With HSE06 on r2SCAN+rVV10 geometries, we obtain for polar orthorhombic (Pca21) HfO2 with Tm on 6.25% of the cation sites and compensating vacancies on 1.56% of the O sites (stress-free, one quasi-random Hf30Tm2O63 cell, uniform polarization reversal with oxygen crossing the cation planes, through Pbcm) (remark: not checked against measurements) an activation barrier for ferroelectric switching of 194.9 meV per formula unit.
With r2SCAN ΔSCF on r2SCAN+rVV10 geometries, we obtain for an N atom (bonded to N and C, and to Zr of the surface) of intact adsorbed benzotriazole on ZrO2(-111) (monoclinic, clean surface) (coverage 0.75 per nm²) (remark: not checked against measurements) an initial-state part of the N 1s shift (relative to N bonded to N and C in gaseous benzotriazole) of 2.22 eV.
Calculations on an ordered monolayer of the amine C4H11N (R-NH2 → RNH2*, R = butyl) on bare (10-10)-oriented AlN surface with r2SCAN+rVV10 on rev-vdW-DF2 geometries (remark: not checked against measurements; a small difference, which magnifies errors; at one density or more, protons moved, so the layer isn't quite the equation's product) yield an energy change per molecule added on taking the packing density from 2.59 to 3.24 per nm² (negative if energy is released) of -2.4 eV and an energy change per molecule added on taking the packing density from 3.24 to 4.32 per nm² (negative if energy is released) of -2.6 eV.
With PBEsol ΔSCF on r2SCAN+rVV10 geometries, we obtain for a surface O atom (bonded to Si, and to Ta of the adsorbate; 0.1 Å above the adsorbate-free surface's top heavy atom) beside the adsorbed product of the step O-Ta(NMe2)4* + NH3 → O-Ta(NH2)(NMe2)3* + HNMe2 (earlier: Ta(NMe2)5 binds at O-H and loses NMe2 as HNMe2) on (101) surface of α-cristobalite SiO2 with a single-silanol density of 4.9 nm⁻² (coverage 0.61 per nm²) (remark: its lab check passed, but had no case like this; the product may have lower forms) an O 1s binding energy (referenced to the vacuum level of the adsorbate-free surface, calibrated to one measured line) of 536.46 eV and a ΔE_B(O 1s) relative to the substrate line of -1.48 eV.
Calculations on Y on Zr's site next to Y on Zr's site in ZrSiO4 (space group I41/amd) (charge -1, spin 1/2, about Cs symmetry, nucleus: O with 1 Si at 1.68 Å and 2 Y at 2.34 to 2.47 Å, with the most spin) with HSE06 hybrid DFT yield a spin-up minus spin-down p occupation in the atom's PAW sphere of 0.626 electrons.
With r2SCAN-D4//ωB97X-D3(BJ), we obtain for the vapor-phase exchange reaction of Pt(CH3)2(CO)2 with SiH3N(CH3)2 yielding Pt(N(CH3)2)(CH3)(CO)2 and SiH3CH3 (remark: not checked against measurements) an enthalpy of reaction at 298 K of 41.2 kJ mol⁻¹.
With a mean-field microkinetic model on RPBE//rev-vdW-DF2 (worse than guessing on published processes), we obtain for thermal ALD of Ru on Ru(10-15) using Ru(DMPD)2 and O2 (doses: 10 Pa for 2 s then 100 Pa for 10 s, with 5 s purges, dmpd: 2,4-dimethylpentadienyl) (remark: this model missed its lab check; every site acts as a step edge in the model; the precursor already loosens a ligand as it lands; the model has no sink for the precursor's carbon, so any that stays limits growth; saturation is unsure, as dense layers rebuild the surface; no growth of Ru, with solid RuO2 favoured; that may be false, as this functional puts deposition too far uphill) a net growth per cycle of ruthenium at a deposition temperature of 100 °C of 0.00 atoms/nm².
With ωB97X-D3(BJ), we obtain for the gas-phase abstraction MoH2Cp2 + F → MoHCp2 + HF a ΔS‡(298 K, 1 bar) relative to separated reactants on the doublet surface of -115.1 J/(mol K) and a ΔE_ZPE (doublet TS minus separated reactants) of -0.1 kJ mol⁻¹.
Calculations on the reaction O-H* + TiBr4 → O-TiBr3* + HBr (first ligand exchange) on anatase TiO2(001) with a terminal hydroxyl coverage of 4.7 OH/nm² (1.28 nm² cell) with HSE06-D3(BJ)//r2SCAN+rVV10 (remark: r2SCAN+rVV10 missed its lab check on barriers; a lower path may exist) yield an energy of the transition state above the separated reactants of -0.18 eV and an activation energy of the reverse step, largest rise from a minimum to a saddle of 0.25 eV.
Calculations on Mg on B's site next to a vacancy of N in h-BN (space group P63/mmc) (at the measured lattice, charge 0) with r2SCAN meta-GGA (remark: such values missed their lab check, which had only other elements) yield an initial-state B 1s core-level binding-energy shift relative to the perfect crystal, averaged over 2 atoms 1.9 Å from the defect center of 0.91 eV, an initial-state B 1s core-level binding-energy shift relative to the perfect crystal, averaged over 2 atoms 2.7 Å from the defect center of -0.81 eV, a defect-induced change in the 1s binding energy of one boron atom 3.0 Å from the center of the defect (initial-state model, relative to the perfect crystal) of 0.56 eV, an initial-state B 1s core-level binding-energy shift relative to the perfect crystal, averaged over 2 atoms 3.3 Å from the defect center of -0.96 eV and an initial-state B 1s core-level binding-energy shift relative to the perfect crystal, averaged over 2 atoms 3.5 Å from the defect center of 0.48 eV.
Calculations on a C atom (bonded to 2 C and N) of intact adsorbed aniline on bare 2×2 adatom–rest-atom reconstructed (111) face of Si (coverage 0.65 per nm²) with HSE06 ΔSCF on r2SCAN+rVV10 geometries (remark: the real surface's full reconstruction is left out) yield a C 1s binding energy (referenced to the vacuum level of the adsorbate-free surface, calibrated to one measured line) of 290.13 eV.
Calculations on the reaction O(surface) + 2 HCl(g) → 2 Cl(surface) + H2O(g) on initially bare Cu2O(111) with 2.4 O per nm² removed and 2 Cl put in place of each (1.24 nm² cell) with rev-vdW-DF2//r2SCAN+rVV10 (remark: not checked against measurements; a rebuilt layer, which a real surface needn't reach) yield a mean differential reaction energy over the range from zero to this coverage of -2.48 eV and an average reaction energy from 0.8 per nm² to this coverage of -2.21 eV.
Calculations on a Ga atom (bonded to 4 O; 3.95 Å from the defect) at an O vacancy (charge +2; the missing O was bonded to 2 In and 2 Ga; nearest metals In at 2.1 Å, Ga at 2.2 Å, In at 2.2 Å, Ga at 2.5 Å and Ga at 3.7 Å) in amorphous InGaO_x (In/Ga = 2/1) with r2SCAN meta-GGA (remark: not checked against measurements; a learned potential made the glass; without the cell's charged background, about 0.2 eV higher per unit of positive charge; with the core hole its sign may differ) yield an initial-state chemical shift of the Ga 1s binding energy from its mean in the defect-free film of -0.03 eV and an initial-state chemical shift of the Ga 1s XPS binding energy from the same atom's defect-free value of -0.09 eV.
Calculations on the recoil ejection of CuCl from the surface of initially clean Cu(111) surface with Cl at a coverage of 6.1 × 10¹⁴ cm⁻² (kick along the outward normal to the group CuCl as a whole with ligands that it shared with its neighbours, which has 9 Cu-Cu and 2 Cl-Cu bonds to the surface and whose Cu lies 1.86 Å below the highest atom, 0.66 nm² cell at 0 K) with r2SCAN meta-GGA yield a mean length of its Cu-Cu bonds to the surface before the kick of 2.51 angstrom, a ⟨d(Cl-Cu)⟩ to the surface before the kick of 2.37 angstrom, a Cu-Cl bond length within the group before the kick of 2.37 angstrom, a pre-recoil total Bader charge of the fragment of -0.36 e, a q_Bader of the kicked Cu (before the kick) of 0.15 e and a pre-recoil average Bader net charge of the copper atoms bonded to it of 0.11 e.
With r2SCAN+rVV10 with HSE06 band edges, we obtain for B on the As site (B_As) in Al4Sb3As (space group P-43m) (an ordered alloy) (remark: spin-orbit coupling matters here, and is left out; a charge may not be stable) an ε(1-/2-) − E_v of 0.39 eV and an E_c − ε(1-/2-) of 1.03 eV.
Calculations on an ordered monolayer of the amine C8H19N (R-NH2 → RNH2*, R = octyl) on clean hexagonal La2O3(0001) (3.74 molecules per nm², 2 per cell) with r2SCAN+rVV10 on rev-vdW-DF2 geometries (remark: not checked against measurements) yield an energy change per molecule on reaction of the gas with the uncoated surface (negative if energy is released) of -1.36 eV.
With r2SCAN meta-GGA, we obtain for Pt hopping between interstitial positions in C-type yttrium(III) oxide (path: the lowest for long-range travel, charge +2) (remark: a rival form or path lies close; not checked against measurements) a migration barrier at a hydrostatic volumetric strain of -1.5% of 1.391 eV, a migration barrier at a hydrostatic volumetric strain of +1.5% of 1.490 eV, a diffusion barrier with -2% equibiaxial strain applied in the (001) plane (most favourable orientation) of 1.156 eV, a diffusion barrier with +2% equibiaxial strain applied in the (001) plane (most favourable orientation) of 1.198 eV, a minimum hopping barrier among orientations at ε = -1% under uniaxial stress σ ∥ [110] of 1.425 eV and a minimum hopping barrier among orientations at ε = +1% under uniaxial stress σ ∥ [110] of 1.393 eV.
Calculations on an N atom (bonded to H and 2 C, and to Ir of the surface) of intact adsorbed HNEt2 on bare Ir(111) (coverage 0.98 per nm²) with r2SCAN+rVV10 yield a N-H bond distance of 1.02 angstrom, a N-C bond distance of 1.49 angstrom, a d(N–Ir_surf) of 2.19 angstrom and a z coordinate relative to the highest non-hydrogen atom of the slab without adsorbate of 2.3 angstrom.
With LAK on r2SCAN geometries, we obtain for GaAlAs2 (P-4m2) with a substitutional Be concentration of 6.8×10²⁰/cm³ (6.25% of Al lattice sites) (ordered alloy, periodic array of neutral dopants, at the undoped r2SCAN lattice, no spin-orbit coupling) (remark: the same calculation in HSE06 missed its lab check) a computed energy gap change of the dopant-free host with an equal number of holes in a homogeneous neutralizing background of 0.009 eV, an absorption-edge blueshift for the pristine host with as many holes and a uniform compensating background of 0.226 eV, a hole optical effective mass (undoped host, same hole concentration, jellium background) of 0.500 m_e and an unscreened plasma frequency ħω_p (undoped host, same hole density, compensating jellium) of 1.37 eV.
With HSE06 hybrid DFT, we obtain for C on Si's site with added F near the interface of nitrided SiO2 on the polar faces of 4H-SiC (3.2 Å into the 4H-SiC from interface 1, the Si face, (0001), of 4H-SiC against nitrided SiO2) (remark: one site in one model; the passivant doesn't stay bonded at the defect) a M_tot (spin) for charge state +1 of 0.00 μB.
With PBE0-D3(BJ)//ωB97X-D3(BJ), we obtain for the gas-phase reaction MoO2(acac)2 + cyclo[NHSiH2NHSiH2] → MoO2(NHSiH2NHSiH2OC(CH3)(CHC(O)(CH3)))(acac) (second reactant: a molecular model of a silazane ring of two Si; surface modeled: silicon nitride; acac: acetylacetonate) (remark: not checked against measurements; a structure keeps a stray imaginary mode) an enthalpy of reaction at 298 K of -73.5 kJ mol⁻¹.
With r2SCAN meta-GGA, we obtain for an In–H defect pair (In_Zn–H_i) in wurtzite zinc monoxide (net spin 1 μB at charge +1 and 0 μB at charge 0, in a metastable form at charge 0) (remark: one charge is never the lowest (negative U); the pair isn't bound at some charges; one charge would lose its carrier to a band; from an extrapolated curve; such barriers missed their lab check, and real ones can be far lower) a Marcus barrier for electron capture in charge state +1 of 0.20 eV and a Marcus barrier for hole capture in charge state 0 of 0.37 eV.
With optB88-vdW, we obtain for hafnium(IV) sulfide (space group P-3m1) (1T polytype, in tension along [0001], other stresses relaxed) (remark: not checked against measurements) an engineering tensile strain at peak stress of 12.5 %.
Calculations on Mg on Si's site in 3C-SiC (space group F-43m) (3C polytype, charge 0, spin 1, about C3v symmetry, nucleus: C with 4 Si at 1.88 to 1.89 Å, 2.92 Å from the atom with the most spin, mean of 3 alike) with r2SCAN on HSE06 geometries yield a Voronoi atomic spin population ρ of 0.038 electrons.
With HSE06 hybrid DFT, we obtain for Nb on Hf's site next to Si on Hf's site in monoclinic HfO2 (space group P21/c) (net spin 2 μB at charge -1 and 1 μB at charge -2, in a metastable form at charge -2) (remark: the host also self-traps holes; such values missed their lab check) a spectral width of the emission at T = 0 K (h⁺ capture, initial q = -2) of 0.49 eV.
With TASK on r2SCAN geometries, we obtain for SiGe (F-43m) with O replacing 1.56% of the Si atoms (3.7×10²⁰ cm⁻³) (ordered alloy, periodic array of neutral dopants, at the undoped r2SCAN lattice, site symmetry 3m, no spin-orbit coupling) (remark: not checked against measurements; another form is close in energy, and other methods may prefer it) an electron–dopant scattering potential (rms matrix element × cell volume) for states 0.57 Å⁻¹ apart and 0.04 eV from the band edge of 55 eV Å³.
Calculations on a shorted metal-ferroelectric-metal structure of Pca2_1 ZrO2(001) with Mo(110) as top and bottom electrodes (8 cation planes thick, bcc Mo strained to fit the film, abrupt single-domain model, polarization counted from cubic fluorite, with 1 O removed for each outermost cation at its top interface, polarized toward the top interface, at the interface that the polarization points toward) with r2SCAN+rVV10 (remark: not checked against measurements; the film reconstructed here) yield a d(outermost film cations–first electrode plane) of 2.42 angstrom, a buckling Δz of the first electrode plane of 0.24 angstrom and a Bader charge per unit area of the electrode half nearer the interface of -4.84 e/nm².
With PBEsol ΔSCF on r2SCAN geometries, we obtain for a Ti atom (bonded to 5 N at 2.08 to 2.14 Å and 1 O at 2.09 Å; bonded to the added O; 2.1 Å into the electrode from the electrode's outer plane) at O on N's site (in the electrode's outer plane) in a stack of ZrO2 (monoclinic, (010) orientation) between TiN(001) electrode layers (remark: atoms' shifts narrowly missed their lab check; one small model of the interface; the stack has a lower, rebuilt form; the stack's own moments are left out) a ΔBE (Ti 2p, same atom, with defect minus without) of 0.12 eV, a Ti 2p initial-state shift referenced to the same atom without the defect of 0.18 eV and a core-hole screening contribution to the Ti 2p shift with respect to the same atom in the absence of the defect of -0.06 eV.
With rev-vdW-DF2, we obtain for the surface reaction CH3CH2CH2_ads → CH3CH2CH_ads + H_ads on single-crystal Rh(100) (remark: not checked against measurements) an energy change of the surface reaction, each species adsorbed on its own of -0.34 eV.
Calculations on the etch step (*N)Si(OH)3 + H2O(g) + H2O(g) → *NH + H2O(g) + Si(OH)4(g) (H2O breaking the last Si-N back bond, with a second H2O as the proton's relay; once the site has reacted with 2 H2O) on amorphous Si3N4 with 4.3 NH2 and 4.3 NH per nm² (at the Si that starts bonded to O at 1.63, O at 1.64, O at 1.64 and N at 1.71 Å, whose 1.71 Å bond breaks, 1.16 nm² cell) with r2SCAN+rVV10 (remark: one patch of a glass that a learned potential made; one site of one small amorphous model; the surface is metastable, as it has a lower form) yield a lower bound for the imaginary wavenumber at the transition state of 272 cm^-1.
With DD-PBE0 on HSE06 geometries, we obtain for a Mg–vacancy defect pair (Mg_Ga–V_As) in zinc blende gallium monoarsenide (charge +1, spin 1/2, about C3v symmetry, nucleus: As with 4 Ga at 2.44 to 2.47 Å, 6.01 Å from the atom with the most spin, mean of 3 alike) (remark: this charge is never the stable one; not fully relaxed) a Voronoi atomic spin population ρ of 0.008 electrons.
With r2SCAN on HSE06 geometries, we obtain for a C–F defect pair (C_Al–F_O) in α-aluminium oxide (space group R-3c) (charge +3, spin 1/2, about C1 symmetry, nucleus: Al with 6 O at 1.83 to 2.00 Å, 1.88 Å from the atom with the most spin) (remark: the sign means little, as η is near 1) a ²⁷Al quadrupolar coupling constant of 2.44 MHz.